Calculated properties

H2 adsorbed on a full inhibitor layer of 3-hexyne (bound by hexyne → C6H9* + ½ H2; 3.4 per nm²) on bare W(110) (1.48 nm² cell) was studied in r²SCAN+rVV10, where its closest approach of the molecule's H to any surface W atom equals 1.84 angstrom, its maximum H-H bond elongation in the molecule upon adsorption equals 19 % and its Bader charge of the adsorbate equals -0.15 e.